Computed values

Crystal; System; Method; Remark; Molar entropy of sublimation at T = 298 K and p = 1 bar [J/(mol K)]
the sublimation In2(mmp)2(Me)4(s) → In2(mmp)2(Me)4(g); molecular crystal, space group P21/c, 2 formula units per primitive cell; rev-vdW-DF2; "this method missed its lab check on differences between like compounds; probably too high, as the crystal has no thermal expansion or disorder"; 242